Simulation summary

Task: estimate the binary-encounter-Bethe (BEB) theory on G0W0 levels//ωB97X-D3(BJ) result for gaseous BBr3(py) (name: tribromo(pyridine)boron) (remark: not checked against measurements).
Answer: k_ion (Maxwellian electrons, k_BT = 2 eV) 1.1e-15 m³/s, k_ion (Maxwellian electrons, k_BT = 3 eV) 8.4e-15 m³/s, k_ion (Maxwellian electrons, k_BT = 5 eV) 4.8e-14 m³/s and k_ion (Maxwellian electrons, k_BT = 10 eV) 2.2e-13 m³/s

Q: What does ωB97X-D3(BJ) give for gaseous Cu(nacnac)(OH2)⁺ (doublet, cation of: aqua(N,N'-dimethyl-2,4-pentanediiminato)copper) (remark: a structure keeps a stray imaginary mode)?
A: The zero-point energy correction is 5.901 eV.

Q: What does a mean-field microkinetic model on optB88-vdW//rev-vdW-DF2 (worse than guessing on published processes) give for thermal ALD of HfSi on Si-terminated HfSi(210) (axes b < c < a) from HfCp2Cl2, then SiHCl3, then H2 (doses: 10 Pa for 2 s then 100 Pa for 10 s then 100 Pa for 10 s, with 5 s purges) (remark: this model missed its lab check; the model has no sink for the precursor's carbon, so any that stays limits growth; some by-products' volatility is assumed; no growth of HfSi, with solid HfC favoured; that may be false, as this functional puts deposition too far uphill)?
A: The net Hf deposition per ALD cycle at 200 °C is 0.00 atoms/nm², the net Si deposition per ALD cycle at 200 °C is 0.00 atoms/nm², the net Hf deposition per ALD cycle at 300 °C is 0.00 atoms/nm², the net Si deposition per ALD cycle at 300 °C is 0.00 atoms/nm², the net Hf deposition per ALD cycle at 400 °C is 0.00 atoms/nm² and the net Si deposition per ALD cycle at 400 °C is 0.00 atoms/nm².

Task: estimate the LAK on r2SCAN geometries result for ZnSe (F-43m) with As on 6.25% of the Se sites (1.4×10²¹ cm⁻³) (periodic array of neutral dopants, at the undoped r2SCAN lattice, no spin-orbit coupling) (remark: not checked against measurements).
Answer: impurity scattering potential for holes (rms matrix element times cell volume) at q = 0.78 Å⁻¹ and 0.21 eV from the valence band edge 150 eV Å³

Task: estimate the HSE result for calcium replacing gallium next to nitrogen replacing oxygen in beta-gallia (space group C2/m) (charge +3, spin 1/2, on the O site with 3 Ga at a mean 1.91 Å and the Ga site with 6 O at a mean 2.00 Å, about C1 symmetry, nucleus: O with 1 N at 1.33 Å and 1 Ga at 2.02 Å, 1.33 Å from the atom with the most spin).
Answer: spin-up minus spin-down p occupation in the atom's PAW sphere 0.120 electrons

Q: What does rev-vdW-DF2 give for the reaction CH3OH* → CH2OH* + H* on Mo(321) precovered with 1.2 PhEt per nm² (1.67 nm² cell, PhEt: ethylbenzene) (remark: not checked against measurements)?
A: The surface reaction energy ΔE, each adsorbate in its own cell is -0.67 eV.

Task: estimate the PBEsol on HSE06 geometries result for silver replacing zinc next to sodium replacing zinc in wurtzite zinc(II) oxide (charge -1, spin 1/2, about Cs symmetry, nucleus: Ag with 4 O at 2.02 to 2.26 Å, part of the defect and with the most spin) (remark: transition-metal guests' couplings missed their lab check; sensitive to the k-mesh; rough, as it's sensitive to the k-mesh; the orbital term is left out, and may be large).
Answer: Fermi contact term a for ¹⁰⁷Ag -19.2 MHz and anisotropic ¹⁰⁷Ag hyperfine constant b (A_∥ = a + 2b) -19.8 MHz

Q: What does one-shot HSE06 on r2SCAN+rVV10 orbitals and geometries give for a free-standing (011) film of 3 cation layers cut from non-polar orthorhombic (Pbcn) HfO2 (indexed on a 4.9 × 5.7 × 5.2 Å cell, bare) (remark: this method missed its lab check; it may have no barrier to the lower form; only metastable; the k-mesh can miss a band edge)?
A: The depth of the bulk valence band maximum below the higher of the two surface vacuum levels is 7.89 eV and the ionisation energy from the bulk band edge (face with the lower vacuum level) is 7.75 eV.

Task: estimate the r²SCAN result for silver replacing silicon in zirconium orthosilicate (space group I4_1/amd) (remark: this charge state isn't settled).
Answer: net atomic charge of Ag from Bader analysis, defect charge state +3 1.20 e, net atomic charge of Ag from Bader analysis, defect charge state +2 1.21 e, net atomic charge of Ag from Bader analysis, defect charge state 0 1.32 e, net atomic charge of Ag from Bader analysis, defect charge state -1 1.22 e, net atomic charge of Ag from Bader analysis, defect charge state -2 0.99 e and net atomic charge of Ag from Bader analysis, defect charge state -3 0.63 e

Q: What does HSE06 on r2SCAN geometries give for a Zn atom (bonded to 4 O; 2.60 Å from the defect) at an O vacancy holding two H (charge 0; as two H on metals; the missing O was bonded to 1 In and 3 Zn; nearest metals Zn at 1.8 Å, In at 1.8 Å, Zn at 2.2 Å, Zn at 2.7 Å and In at 3.2 Å) in a-In-Zn-O (cation ratio In:Zn = 1:2) (remark: such values missed their lab check; a learned potential made the glass)?
A: The C_Q (e²qQ/h) of ⁶⁷Zn is -14.9 MHz.

Task: estimate the r²SCAN result for gallium replacing indium next to a missing indium atom in cubic indium sesquioxide (charge -1, on the In site with 6 O at 2.13 to 2.23 Å).
Answer: QTAIM charge of a single O atom 1.3 Å away from the defect centre -1.27 e, QTAIM charge of a single O atom 2.0 Å away from the defect centre -0.68 e, QTAIM charge of a single O atom 2.7 Å away from the defect centre -1.29 e, QTAIM charge of a single In atom 2.7 Å away from the defect centre 1.94 e, O Bader charge averaged over 3 atoms located 2.8 Å from the center of the defect -1.28 e and QTAIM charge of a single In atom 3.0 Å away from the defect centre 1.94 e

Q: What does PBEsol on rescaled r2SCAN geometries give for interstitial O paired with Ru substituting for Al in aluminium (space group Fm-3m) (108-site supercell) (remark: not checked against measurements; may not be converged with the k-mesh; only an order of magnitude, with no vibrational entropy)?
A: The log10 of the equilibrium association constant K = [XY]/([X][Y]) in dilute solution at 100 °C (pair and free-solute concentrations per host atom) is 1.7 and the log10 of the equilibrium association constant K = [XY]/([X][Y]) in dilute solution at 400 °C (pair and free-solute concentrations per host atom) is 1.4.

Task: estimate the RPBE ΔSCF on r2SCAN+rVV10 geometries result for a C atom (in C2H5; bonded to 2 H and C, and to 3 W of the surface; one of 2 alike) of the adsorbed product of the step ZnEt* → Zn* + Et* (earlier: ZnEt2 dissociates at its bond to Et) on bare W(110) (coverage 0.88 per nm²) (remark: not checked against measurements; the product may have lower forms).
Answer: C 1s core-level shift vs. C bonded to 3 H and C in gaseous DEZ (adsorbate-free surface work function added) -0.76 eV

Task: estimate the r2SCAN+rVV10 result for isolated Nb atom on defective free-standing ML GaSe (one V_Se, upper face) (where it lands from below) (remark: this method missed its lab check).
Answer: atom height above the monolayer mid-plane -3.97 Å

Task: estimate the rev-vdW-DF2 result for SiH3CH3 adsorbate on CoSi2(111) (Si termination) precovered with diisopropylacetamidinate at 1.3 nm⁻² (1.49 nm² cell, iPr-amd: N,N'-diisopropylacetamidinate) (remark: this method missed its lab check on clean surfaces; the clean surface's cell may differ in width).
Answer: adsorption energy difference from the bare surface (positive if weaker) 0.01 eV

Task: estimate the optB88-vdW//rev-vdW-DF2 result for Cl–H bond scission in adsorbed HCl on Ru(0001) with a Cl precoverage of 6.9 × 10^14 cm⁻² (1.02 nm² cell) (remark: the same calculation in rev-vdW-DF2 missed its lab check on clean surfaces' barriers; any barrier to entering the layer is left out; the saddle is mainly another motion than the bond's breaking).
Answer: saddle-point energy with respect to the gaseous reactant 0.10 eV